| crystal | symmetry | system | functional | remark | result |
|---|---|---|---|---|---|
| Si2W | I4/mmm, tetragonal | Cu_i migration | RPBE on r²SCAN geometries | not checked against measurements; may not be converged with the cell's size | solution energy at the highest saddle point, relative to bulk Cu 6.41 eV |
| Ta | Im-3m, cubic | Si_i migration | PBEsol on r²SCAN geometries | not checked against measurements | solution energy at the highest saddle point, relative to bulk Si 2.95 eV |